DFT results

According to HSE06 without dispersion (on r2SCAN+D3's structures), BF3 (boron trifluoride) (space group P6_3/m) (scheme: MBD, parts: molecules) has a lattice energy in HSE06 without a dispersion term of 0.4 kJ/mol.